Calculated properties

compound  case  method  remark  result
a free-standing (011) film of 12 cation layers cut from polar orthorhombic (Pca21) Hf0.5Zr0.5O2  polar axis c, Hf and Zr in alternate planes, bare, faces named by its polarization as cut  one-shot HSE06 on r2SCAN+rVV10 orbitals and geometries  not checked against measurements; the film left that phase as it relaxed, and what it became depends on the search  excess energy per surface area (mean of both faces, relative to the crystal) 1.335 J/m²; energy relative to the bulk monoclinic (P21/c) phase 326.3 meV per cation
a free-standing (111) film of 5 cation layers cut from cubic P-43m ZrO2  with 2 × (O replaced by NH) on each face per 45 Å² cell  PBEsol on r2SCAN+rVV10 geometries  not checked against measurements; the film left that phase as it relaxed, and what it became depends on the search  excess energy per surface area (mean of both faces, relative to the crystal and free NH3 and H2O at 0 K) 1.785 J/m²; energy relative to the bulk monoclinic (P21/c) phase and free NH3 and H2O at 0 K 602.8 meV per cation
freestanding HfO2 membrane with (011) faces and 8 cation layers, derived from the polar oIII polymorph (Pca2_1)  polar axis [001], NH occupying surface O sites at a coverage of 3 per 37 Å² on each face  r2SCAN+rVV10  not checked against measurements; includes the effect of the field from its faces' net charge  excess energy per surface area (mean of both faces, relative to the crystal and free NH3 and H2O at 0 K) 3.402 J/m²; energy relative to the bulk monoclinic (P21/c) phase and free NH3 and H2O at 0 K 1030.4 meV per cation